{"compound": "B20InNi21", "space_group": "Pm-3m, no. 221", "method": "r²SCAN", "one-dimensional r.m.s. amplitude of vibration of nickel atoms at 0 K [Å]": 0.041, "one-dimensional r.m.s. amplitude of vibration of indium atoms at 0 K [Å]": 0.044, "one-dimensional r.m.s. amplitude of vibration of boron atoms at 0 K [Å]": 0.055}
{"compound": "HoIrGe2", "space_group": "Immm", "system": "at 600 K", "method": "r²SCAN", "frequency below which phonons contribute 50% of κL [cm-1]": 45, "frequency below which phonons contribute 90% of κL [cm-1]": 106}
{"compound": "B6Ni12Sr", "space_group": "R-3m, no. 166", "method": "r²SCAN", "centroid of the Sr-projected phonon DOS [cm-1]": 128, "centroid of the Ni-projected phonon DOS [cm-1]": 223, "centroid of the B-projected phonon DOS [cm-1]": 496}
{"compound": "P2PtSi3", "space_group": "P1, no. 1", "method": "r²SCAN", "mean energy of the longitudinal polar phonons [meV]": 41}
{"compound": "Ag3NbS2Se2", "space_group": "Cmm2, no. 35", "method": "HSE06", "electronic dielectric constant": 4.85, "index of refraction (n)": 2.20, "birefringence δ": 0.018, "normal-incidence reflectance below the band gap": 0.141, "electronic contribution to the polarizability [Å³ per formula unit]": 29.7}
{"compound": "elpasolite CrF6K2Na", "method": "r2SCAN+U", "remark": "has imaginary modes", "upper limit of the phonon spectrum [cm-1]": 612, "zone-center wavenumber νLO of the highest longitudinal mode [cm-1]": 611}
{"compound": "rock-salt CaTe", "system": "positive charge carriers (holes)", "method": "HSE06 + spin-orbit coupling", "peak thermoelectric power factor per relaxation time at 300 K [×10¹⁰ W/(m K² s)]": 4.9, "peak thermoelectric power factor per relaxation time at 600 K [×10¹⁰ W/(m K² s)]": 13, "peak thermoelectric power factor per relaxation time at 900 K [×10¹⁰ W/(m K² s)]": 23}
{"compound": "CaMg2N4W", "space_group": "Pmn2_1, no. 31", "method": "r²SCAN", "low-frequency dielectric constant": 9.4}
{"compound": "GaLi2Pd", "space_group": "F-43m, no. 216", "method": "r²SCAN", "remark": "without LO-TO splitting", "maximum zone-center phonon frequency (no LO-TO splitting) [cm-1]": 421}
{"compound": "BaP4Te2", "space_group": "Pnma, no. 62", "system": "CB electrons", "method": "HSE06 + spin-orbit coupling", "S (900 K, doping 1e+18 cm⁻³) [μV K⁻¹]": -646, "S (900 K, doping 1e+19 cm⁻³) [μV K⁻¹]": -449, "S (900 K, doping 1e+20 cm⁻³) [μV K⁻¹]": -265, "S (900 K, doping 1e+21 cm⁻³) [μV K⁻¹]": -125}
{"compound": "Sn4GeSe5", "space_group": "I4", "system": "holes", "method": "HSE06 + spin-orbit coupling", "S (600 K, doping 1e+18 cm⁻³) [μV K⁻¹]": 100, "S (600 K, doping 1e+19 cm⁻³) [μV K⁻¹]": 311, "S (600 K, doping 1e+20 cm⁻³) [μV K⁻¹]": 172, "S (600 K, doping 1e+21 cm⁻³) [μV K⁻¹]": 72}
{"compound": "double perovskite NdO6Sr2Ta", "method": "r²SCAN", "rms displacement of Sr along the a axis at 298 K [Å]": 0.090, "rms vibrational amplitude of Sr in the b direction at 298 K [Å]": 0.088, "√⟨u_c²⟩ of Sr at 298 K [Å]": 0.091, "rms displacement of Nd along the a axis at 298 K [Å]": 0.071, "rms vibrational amplitude of Nd in the b direction at 298 K [Å]": 0.068, "√⟨u_c²⟩ of Nd at 298 K [Å]": 0.073}